DFT results

## CsYbS2 (R-3m, #166)
r2SCAN+rVV10 results
electric field gradient Vzz at Cs: -18.4 ×10²¹ V/m²
quadrupole asymmetry parameter for cesium: 0.00
Cs quadrupolar coupling magnitude: 1.53 MHz
highest pure quadrupole resonance frequency of cesium: 0.328 MHz
electric field gradient Vzz at S: 1.73 ×10²¹ V/m²
quadrupole asymmetry parameter for sulfur: 0.10

## SrMnCoAs2 (I-4m2, #119)
r2SCAN meta-GGA results
electric field gradient Vzz at Sr: 2.69 ×10²¹ V/m²
quadrupole asymmetry parameter for strontium: 0.60
Sr quadrupolar coupling magnitude: 19.8 MHz
highest pure quadrupole resonance frequency of strontium: 3.21 MHz
electric field gradient Vzz at Mn: 2.34 ×10²¹ V/m²
quadrupole asymmetry parameter for manganese: 0.14

## Sr2Y2Ge2O (I4/mmm)
r2SCAN meta-GGA results
electric field gradient Vzz at Sr: 0.66 ×10²¹ V/m²
quadrupole asymmetry parameter for strontium: 0.00
Sr quadrupolar coupling magnitude: 4.87 MHz
highest pure quadrupole resonance frequency of strontium: 0.811 MHz
electric field gradient Vzz at Y: -5.20 ×10²¹ V/m²
quadrupole asymmetry parameter for yttrium: 0.32

## CrNbSe4S (P2_1/m, #11)
r2SCAN+rVV10 results
electric field gradient Vzz at Cr: 1.83 ×10²¹ V/m²
quadrupole asymmetry parameter for chromium: 0.31
Cr quadrupolar coupling magnitude: 6.65 MHz
highest pure quadrupole resonance frequency of chromium: 3.38 MHz
electric field gradient Vzz at Nb: 2.63 ×10²¹ V/m²
quadrupole asymmetry parameter for niobium: 0.31